TiWO5 (space group P4/n); a learned potential, harmonic, on a structure that the potential relaxed and DFT didn't; lowest Γ-point optical phonon frequency from a machine-learned potential (negative if imaginary) 67 cm-1; maximum phonon frequency at Γ from a machine-learned interatomic potential (no NAC) 1006 cm-1; lowest phonon frequency at cell-doubling wavevectors from a machine-learning potential (negative if imaginary) 52 cm-1; wavenumber of the largest imaginary mode from a machine-learned force field (written as negative, 0 if absent) 0 cm-1; maximum phonon frequency (machine-learning potential) 1049 cm-1; ⟨ω_ph⟩ (ML potential) 394 cm-1
TlCuO (space group Cmcm); r2SCAN+U; average volume per atom 19 Å3/atom
MgTe9 (space group C2); DFT (r2SCAN); magnetic moment 0.0 μ_B/atom
pyrite-type RuS₂; hybrid DFT (HSE06); computed E_g^dir 2.40 eV; density ρ 6.25 g/cm3; ΔE vs. competing phases -489 meV atom⁻¹; vs experimental value: smallest direct gap 1.85 eV, density 6.248 g/cm³ (laurite, X-ray density)
TiV₂CN₂ (space group P6₃/mmc, hexagonal), spin-orbit: if heavy; DFT (r2SCAN); lowest principal value of ρ_e-ph at 300 K from r2SCAN with any correction for spin-orbit interaction 26.62 μΩ·cm; ρ_max/ρ_min over directions (r2SCAN, SOC-corrected where applicable) 1.23; electrical resistivity due to phonon scattering at 77 K in the Ziman approximation, using r2SCAN with any correction for spin-orbit interaction 1.27 μΩ·cm; phonon-limited temperature coefficient of resistivity α (300 K) 0.512 % per K; Drude relaxation time at 300 K (r2SCAN, with any spin-orbit correction) 36.8 fs; Drude plasma frequency from r2SCAN, SOC-corrected where applicable 2.09 eV
scandium aluminum titanium oxide (ScAlTiO₅) (space group Amm2, orthorhombic); DFT (r2SCAN); computed band gap 3.5 eV
Al₂CO (space group Pmc2₁, orthorhombic); DD-r2SCANH; offset of the lowest direct gap above the band gap computed with DD-r²SCANH 0.03 eV
MgIn₆As₄Se₄ (space group P-42m, tetragonal); r2SCAN+rVV10; density ρ 5.22 g/cm3; cohesive energy per atom 3.32 eV atom⁻¹
titanium beryllium silicide (TiBeSi) (space group P6₃/mmc, hexagonal), spin-orbit: if heavy; phonons alone in r2SCAN, at 300 K; resistivity due to electron-phonon scattering at 300 K 13.24 μΩ·cm; r2SCAN electron mean free path at 300 K, including any spin-orbit correction 16.5 nm
ordered Rb₀.₇₅Li₀.₂₅Br (space group R-3c, rhombohedral); r2SCAN+rVV10; average volume per atom 36 Å3/atom
Ta₃SeS₈ (space group P2₁/m, monoclinic), (203) surface plane; r2SCAN+D3; work function φ 5.5 eV
magnesium hafnium nitride (MgHf₃N₄) (space group P6₃/mmc, hexagonal), (0001) surface plane; DFT (r2SCAN); work function φ 3.7 eV
Cu5ZnGe6O18 (space group P2/m); hybrid DFT (HSE06); computed E_g^dir 3.54 eV
Pb2BiCu3O7 (space group Pmmm), (001) surface; DFT (r2SCAN) (remark: perhaps lowered by a distortion); surface formation energy 0.4 J m-2
Sr₆NiIn₂ intermetallic (space group P-62m, hexagonal); DFT (PBEsol); average volume per atom 36 Å3/atom
cesium tantalum telluride (CsTa₃Te₃) (space group P6₃/m, hexagonal); rev-vdW-DF2; average volume per atom 30 Å3/atom
iron aluminum nitride (FeAlN₂) (space group P-4m2, tetragonal); r2SCAN, Reuss's bound at 300 K; Reuss bulk modulus K_R at 300 K (r2SCAN) 185.6 GPa
MoO₂F₂ (space group R3c, rhombohedral); DFT (r2SCAN); shear modulus 9 GPa; elastic modulus 19 GPa
PtSn3Se4S4 (space group R-3m); r2SCAN+rVV10; shear modulus 22 GPa; elastic modulus 55 GPa
Sr₈Be₂GeSi₅B₄O₂₈ (space group P1, triclinic); DFT (r2SCAN); static dielectric constant ε_0 8
HgZnSe2 (space group P3221); r2SCAN+rVV10; lattice thermal conductivity along the most conductive direction at 300 K (BTE, r2SCAN) 1.57 W m⁻¹ K⁻¹
nickel oxide (Ni₂O₃) (space group C2/m, monoclinic); hybrid DFT (HSE06); computed band gap 2.1 eV
Mg₂NiGa intermetallic (space group F-43m, cubic), (110) surface plane, spin-paired calculation; DFT (r2SCAN); work function φ 3.6 eV
HfCu (space group P4/nmm); G₀W₀@r2SCAN; G0W0 electron lifetime at 2 eV 9.6 fs; G0W0 electron inelastic mean free path at 2 eV 3.0 nm; G0W0 electron inelastic mean free path at 5 eV 0.7 nm; G0W0 quasiparticle lifetime of holes 2 eV below the Fermi level 6.3 fs; inelastic mean free path (IMFP) of 2 eV holes from G₀W₀ 1.8 nm
TiIrSbO₆ (space group P4₂nm, tetragonal); DFT (r2SCAN); average volume per atom 11 Å3/atom
Na₄CaFe₃(PO₄)₄ (space group P2/m, monoclinic); HSE06, on the structure from r2SCAN+U; ε_∞ 2.77
SiTe₂O₈ (space group P2₁, monoclinic), (110) surface plane; DFT (r2SCAN) (remark: may be polar); surface formation energy 1.2 J m-2
iron nitride (FeN) (space group F-43m, cubic); DFT (r2SCAN); ΔH_f -0.1 eV atom⁻¹
ScNb₃Tc₂Ru₂H (space group P4/mmm, tetragonal), spin-orbit: if heavy; DFT (r2SCAN); ρ(300 K) for 8 nm × 8 nm wire (r2SCAN, SOC-corrected where applicable) 42.5 μΩ·cm
Na₂Au₂Zn intermetallic (space group I4/mmm, tetragonal); DFT (r2SCAN); photon-energy span of the hyperbolic band 1.54 eV; chroma √(a*² + b*²) 26; L* value 70; CIE a* 26; b* color value (+ yellow, − blue) 2; lowest principal plasma energy 4.84 eV
HgZn₂SbI₃ (space group Pmm2, orthorhombic); r2SCAN+rVV10, without spin-orbit coupling; average electron effective mass 0.21 m_0
LaDyTi₂O₅S₂ (space group C2/m, monoclinic); DFT (r2SCAN); shear modulus 60 GPa; elastic modulus 154 GPa